Crystal	Symmetry	Case	Method	Remark	Result
VS2 (vanadium disulfide)	P-3m1	-	PBE+D3(BJ)	-	density of states within about 0.2 eV of the Fermi level 0.687 states/eV per atom; mean Fermi velocity 3.398 10⁵ m/s
CuTi	P-6m2	-	DFT (PBEsol)	-	density of states within about 0.2 eV of the Fermi level 1.205 states/eV per atom; mean Fermi velocity 2.719 10⁵ m/s
WGe2 (tungsten digermanide)	I4/mmm	(100) slab, 8.3 Å slab	DFT (PBE)	-	density of states within about 0.2 eV of the Fermi level 0.512 states/eV per atom
CoMn2Ni	P4/mmm	-	WC	-	density of states within about 0.2 eV of the Fermi level 0.902 states/eV per atom; mean Fermi velocity 2.461 10⁵ m/s; spin polarisation near the Fermi level 41.92 %; largest spin moment on one atom 3.065 μB
B2CTe	P3m1	isolated sheet, 5-layer slab	rev-vdW-DF2	doubtful: differences from other cells or methods may come from unequal k-meshes, smearings or other settings	density of states within about 0.2 eV of the Fermi level 0.260 states/eV per atom
CdPtY	-	film, in (110) orientation,, ~8 Å thick, outermost Cd replaced by Hg	DFT (LDA)	-	density of states within about 0.2 eV of the Fermi level 0.638 states/eV per atom
Ni (nickel)	Fm-3m	(111) slab, 6.1 Å slab	DFT (r2SCAN)	-	density of states within about 0.2 eV of the Fermi level 0.947 states/eV per atom; spin polarisation near the Fermi level -69.88 %; largest spin moment on one atom 0.895 μB
Cu2Sb (dicopper antimonide)	-	film, in (001) orientation,, slab thickness of about 12 Å	vdW-DF-cx	-	density of states within about 0.2 eV of the Fermi level 0.388 states/eV per atom
As2Ni4Zr	P42/mnm	(001) slab, 7.4 Å slab	DFT (LDA)	-	density of states within about 0.2 eV of the Fermi level 0.804 states/eV per atom
orthorhombic PtSi	Pnma	(100) surface, 5.6 Å film	DFT (PBE)	-	density of states within about 0.2 eV of the Fermi level 0.551 states/eV per atom
Ge3Pd5Pt	Amm2	-	vdW-DF-cx	-	density of states within about 0.2 eV of the Fermi level 0.237 states/eV per atom
AlLaNiSb	Pmn21	(100) slab, 4.2 Å slab	DFT (PBE)	-	density of states within about 0.2 eV of the Fermi level 0.852 states/eV per atom